## NiSe2V2O10 in P-1
PBEsol+DMFT results
largest persistent d-electron local moment in the paramagnet: 1.776 μ_B
largest unscreened (instantaneous) d-shell local moment: 1.848 μ_B